DFT results

TaN in P-6m2, WC-type structure, under a constant hydrostatic pressure of 8 GPa, in shear on (0001) along [1-100], other stresses relaxed, stress and strain counted from the hydrostatic state by r2SCAN -> strain enthalpy (at 17.5% shear strain) 229.5 meV/atom, strain enthalpy (at 19.2% shear strain) 263.7 meV/atom, strain enthalpy (at 21% shear strain) 296.2 meV/atom